HSE06 on r2SCAN geometries run on amorphous InGaZnO4 of low density (4.75 g/cm³), O atom (neighbours Ga at 1.82 Å (which has 3 O), Ga at 1.89 Å (4 O), In at 2.22 Å (5 O); 2.98 Å from the defect) at an O vacancy (charge +2; the missing O was bonded to 1 Ga and 2 Zn; nearest metals Ga at 2.5 Å, Zn at 2.8 Å, Zn at 2.9 Å, In at 3.0 Å and Ga at 3.7 Å) (remark: such values missed their lab check; a learned potential made the glass) finished: nuclear quadrupole coupling constant C_Q of ¹⁷O = 5.46 MHz, quadrupolar asymmetry parameter η_Q = 0.26
HSE06 + Boltzmann transport with a constant relaxation time run on hexagonal La3MgBi5 (#193), after r2SCAN structural relaxation (remark: the same calculation in r2SCAN missed its lab check on Hall coefficients for a constant mean free path; without dispersion, so weakly bound layers or chains may lie too far apart; a component's sign depends on the scattering that is assumed) finished: ordinary R_H at 295 K (H ∥ a, low-field limit, negative if electron-like) = 1.35 ×10⁻¹⁰ m³/C, normal Hall coefficient at 295 K in a weak magnetic field parallel to c (negative for n-type conduction) = 30.9 ×10⁻¹⁰ m³/C, ordinary ⟨R_H⟩ (295 K, B → 0, orientation average) = 11.2 ×10⁻¹⁰ m³/C
B2GP-PLYP-D3(BJ)//ωB97X-D3(BJ) run on the gas-phase dissociative electron attachment e⁻ + SiHCl2 → SiHCl + Cl⁻ (remark: not checked against measurements) finished: thermochemical onset at 0 K = -0.14 eV
LC-ωPBE-D3(BJ)/SMD//B3LYP-D4 with no outer waters run on reaction [Hf(OH)6]²⁻ + C4H6O6 ⇌ [Hf(C4H3O6)(OH)3(H2O)]²⁻ + 2 H2O in aqueous solution, ligand, in any protonation state: L-tartrate (remark: not checked against measurements, and ωB97M-V/SMD's mean absolute error on binding constants is 8.1 log units) finished: log K at 25 °C = 23.6
rev-vdW-DF2 run on an adlayer of atomic I on Si-terminated C49-TiSi2(021) (axes a < c < b), 1.36 nm² cell (remark: not checked against measurements) finished: mean reaction energy per adsorbate for forming the adlayer from I2(g), at 6.6 nm⁻² = -1.43 eV, mean reaction energy per adsorbate for forming the adlayer from I2(g), at 7.4 nm⁻² = -1.35 eV
rev-vdW-DF2 run on solid Cu4(C3H5O2)4 (C3H5O2 has SMILES CCC(=O)[O-]), molecular crystal, space group P-1, 2 formula units per primitive cell, an ordered model of a disordered crystal (remark: the crystal's bond lengths may be wrong, to judge by measurements) finished: mass per unit volume = 2.184 g/cm3
HSE06 run on amorphous indium zinc oxide (1:3 In:Zn) with one O replaced by F, O site originally coordinated by three Zn (1.93, 2.02, 2.03 Å) and one In (2.11 Å), E_F at the CBM, referenced to ½F2 and ½O2 (remark: a learned potential made the glass; not checked against measurements; one site in one model; in a larger cell the conduction band may take its electrons) finished: defect formation energy E^f[X^q] for q = -1 = 0.85 eV
RPBE//rev-vdW-DF2 run on CH3C(a) → CH3(a) + C(a), CoAl(110), Al/Co termination (remark: not checked against measurements) finished: reaction energy with each species adsorbed separately = 0.87 eV
HSE06 ΔSCF run on amorphous Al2O3 on an amorphous InGaZnO4 substrate, O atom (bonded to 1 Ga at 1.78 Å and 2 Zn at 1.95 to 1.96 Å; 4.0 Å from the defect's centre; 1.3 Å into the amorphous InGaZnO4 from the interface) at an O vacancy with added N (charge +2; spin moment 1 μB; 2.6 Å into the amorphous InGaZnO4 from the interface) in a stack (remark: atoms' shifts narrowly missed their lab check; one small model of the interface; the mean of any spin-split line; includes a wider rearrangement of the stack; atoms move off their sites) finished: change in the same atom's O 1s binding energy on introducing the defect = 1.13 eV
RPBE//r2SCAN+rVV10 run on Ru(0001) + 5.3 O/nm² (adsorbed on the bare surface), removal of one surface atom as RuO4(g), cell area 0.76 nm² (remark: not checked against measurements; an upper bound) finished: ΔE_removal at the most favorable site found, with any ligands drawn from the surface = 7.78 eV
r2SCAN run on Cl at the coincidence interface of Rh(111) with N-terminated WC-type TaN(0001), one solute atom per 1.00 nm², matched at 16:13 surface cells, rotated by 13.9°, TaN strained by 1.5% and 1.5% (remark: this method missed its lab check; an idealized interface, with no sites tried inside the TaN; the fracture surfaces are metastable; the host has moments that may be an artifact) finished: Rice-Wang change in work of separation per solute atom, solute on the Rh fracture surface (negative if embrittling) = -3.38 eV, change in work of separation per unit area (solute on the Rh fracture surface) = -0.54 J/m²
r2SCAN+SOC + Boltzmann transport run on LaNi2Si (R-3m) (remark: the same calculation in r2SCAN missed its lab check) finished: phonon-limited electrical resistivity along a at 673 K = 30.6 μΩ-cm, phonon-limited electrical resistivity along c at 673 K = 115 μΩ-cm, orientationally averaged phonon-limited resistivity at 673 K = 40.5 μΩ-cm